Computed values

Within r2SCAN molecular dynamics, a recoiling C atom in C in Fd-3m (bonded to 4 C, 184-atom cell at 0 K, kicked about 3° off [-1-1-1], 69° from pointing at a bonded neighbour, on a line that passes 0.2 Å from the C atom 4.6 Å ahead, one trajectory after a recoil of 32.6 eV) is found to have a distance of the primary knock-on atom (PKA) from its initial position at 2.46 fs of 0.55 angstrom, a distance of the primary knock-on atom (PKA) from its initial position at 3.47 fs of 0.76 angstrom, a distance of the primary knock-on atom (PKA) from its initial position at 5.06 fs of 1.06 angstrom, a distance of the primary knock-on atom (PKA) from its initial position at 7.44 fs of 1.44 angstrom, a distance of the primary knock-on atom (PKA) from its initial position at 11.22 fs of 1.87 angstrom and a distance of the primary knock-on atom (PKA) from its initial position at 16.89 fs of 2.27 angstrom. Within r2SCAN molecular dynamics, a recoiling Hf atom in HfO2 (monoclinic baddeleyite structure, axes a < b < c, β = 99°, bonded to 7 O, 192-atom cell at 0 K, kicked along [1 0.27 -0.19], 39° from pointing at a bonded neighbour, on a line that passes 0.9 Å from the O atom 4.3 Å ahead, one trajectory after a recoil of 11.9 eV) (remark: may be off, as a trajectory didn't conserve energy well) is found to have a distance of the primary knock-on atom (PKA) from its initial position at 93.45 fs of 1.62 angstrom, a distance of the primary knock-on atom (PKA) from its initial position at 138.45 fs of 1.72 angstrom, a distance of the primary knock-on atom (PKA) from its initial position at 205.95 fs of 1.49 angstrom, a distance of the primary knock-on atom (PKA) from its initial position at 310.94 fs of 1.27 angstrom, a distance of the primary knock-on atom (PKA) from its initial position at 464.69 fs of 1.38 angstrom and a distance of the primary knock-on atom (PKA) from its initial position at 693.43 fs of 1.28 angstrom. Within r2SCAN molecular dynamics, a recoiling Si atom in Si in Fd-3m (4-fold coordinated by Si, 144 atoms in the cell, 0 K, knock-on direction ≈3° from [210] and 38° from an outward bond vector, Si atom 3.6 Å ahead and 1.4 Å off that line, one run with recoil energy 17.2 eV) is found to have a distance of the primary knock-on atom (PKA) from its initial position at 4.18 fs of 0.45 angstrom, a distance of the primary knock-on atom (PKA) from its initial position at 5.26 fs of 0.56 angstrom, a distance of the primary knock-on atom (PKA) from its initial position at 7.51 fs of 0.78 angstrom, a distance of the primary knock-on atom (PKA) from its initial position at 11.25 fs of 1.11 angstrom, a distance of the primary knock-on atom (PKA) from its initial position at 16.88 fs of 1.53 angstrom and a distance of the primary knock-on atom (PKA) from its initial position at 24.44 fs of 2.06 angstrom. A recoiling N atom in Si3N4 (β-Si3N4 structure, off the threefold axes, bonded to 3 Si, 182-atom cell at 0 K, kicked about 3° off [0001], 34° from pointing at a bonded neighbour, on a line that passes 0.1 Å from the N atom 2.9 Å ahead, one trajectory after a recoil of 20.6 eV) was studied in r2SCAN molecular dynamics, where its distance of the primary knock-on atom (PKA) from its initial position at 2.73 fs equals 0.45 angstrom, its distance of the primary knock-on atom (PKA) from its initial position at 3.47 fs equals 0.55 angstrom, its distance of the primary knock-on atom (PKA) from its initial position at 5.14 fs equals 0.77 angstrom, its distance of the primary knock-on atom (PKA) from its initial position at 8.11 fs equals 1.05 angstrom, its distance of the primary knock-on atom (PKA) from its initial position at 12.48 fs equals 1.40 angstrom and its distance of the primary knock-on atom (PKA) from its initial position at 18.94 fs equals 1.76 angstrom. Within r2SCAN molecular dynamics, a recoiling As atom in GaAs in F-43m (PKA coordinated by 4 Ga, 144-atom supercell, 0 K, recoil direction [0.32 -0.48 1], 26° from the direction to a bonded neighbor, impact parameter 1.1 Å with the Ga atom 2.2 Å ahead, single trajectory, PKA energy 17.2 eV) is found to have a distance of the primary knock-on atom (PKA) from its initial position at 677.38 fs of 1.72 angstrom and a distance of the primary knock-on atom (PKA) from its initial position at 1012.48 fs of 0.64 angstrom. A recoiling Al atom in AlN in P63mc (B4 (wurtzite) structure, knock-on atom with 4 bonds to N, 192-atom box at 0 K, impulse tilted about 3° from one bond and directed towards its other end, 3° from aiming at a first neighbour, at 108° to the c axis, N atom at forward distance 1.9 Å and lateral offset 0.1 Å, one simulation with 20.6 eV initial kinetic energy) was studied in r2SCAN molecular dynamics, where its distance of the primary knock-on atom (PKA) from its initial position at 3.78 fs equals 0.45 angstrom, its distance of the primary knock-on atom (PKA) from its initial position at 4.81 fs equals 0.55 angstrom, its distance of the primary knock-on atom (PKA) from its initial position at 7.3 fs equals 0.76 angstrom, its distance of the primary knock-on atom (PKA) from its initial position at 11.38 fs equals 0.90 angstrom, its distance of the primary knock-on atom (PKA) from its initial position at 15.92 fs equals 0.95 angstrom and its distance of the primary knock-on atom (PKA) from its initial position at 23.72 fs equals 0.91 angstrom. Within r2SCAN molecular dynamics, a recoiling O atom in SiO2 (α-quartz structure, bonded to 2 Si, 180-atom cell at 0 K, kicked along [-0.02 0.02 0.01 -1], 43° from pointing at a bonded neighbour, on a line that passes 1.1 Å from the Si atom 1.2 Å ahead, one trajectory after a recoil of 22.6 eV) is found to have a distance of the primary knock-on atom (PKA) from its initial position at 313.57 fs of 4.07 angstrom. Within r2SCAN molecular dynamics, a recoiling O atom in Al2O3 (corundum, CN = 4 (Al), 190 atoms, 0 K, one run with E_PKA = 32.6 eV, direction [1 -0.64 -0.36 -0.5], 54° off a PKA-to-ligand vector, impact parameter b = 0.7 Å to O 2.6 Å ahead) is found to have a distance of the primary knock-on atom (PKA) from its initial position at 2.84 fs of 0.56 angstrom, a distance of the primary knock-on atom (PKA) from its initial position at 3.98 fs of 0.77 angstrom, a distance of the primary knock-on atom (PKA) from its initial position at 5.75 fs of 1.09 angstrom, a distance of the primary knock-on atom (PKA) from its initial position at 8.28 fs of 1.49 angstrom, a distance of the primary knock-on atom (PKA) from its initial position at 12.66 fs of 2.09 angstrom and a distance of the primary knock-on atom (PKA) from its initial position at 18.85 fs of 2.79 angstrom. Within r2SCAN molecular dynamics, a recoiling Mg atom in MgO in Fm-3m (PKA coordinated by 6 O, 184-atom supercell, 0 K, recoil direction [0.39 -0.47 -1], 32° from the direction to a bonded neighbor, impact parameter 1.1 Å with the O atom 1.8 Å ahead, single trajectory, PKA energy 61.6 eV) is found to have a distance of the primary knock-on atom (PKA) from its initial position at 33.99 fs of 3.73 angstrom, a distance of the primary knock-on atom (PKA) from its initial position at 50.71 fs of 3.62 angstrom, a distance of the primary knock-on atom (PKA) from its initial position at 78.89 fs of 3.45 angstrom, a distance of the primary knock-on atom (PKA) from its initial position at 114.62 fs of 3.78 angstrom, a distance of the primary knock-on atom (PKA) from its initial position at 173.06 fs of 3.40 angstrom and a distance of the primary knock-on atom (PKA) from its initial position at 256.71 fs of 3.95 angstrom.